When the (100) surface of Sr2MgRhO6 in I4/m (5.5 Å film) is calculated with r²SCAN (remark: not the ground state), the ⟨dNN⟩ is 1.998 Å, the distance between the top and bottom atomic planes of the slab is 4.800 Å and the closest atom–atom distance is 1.849 Å.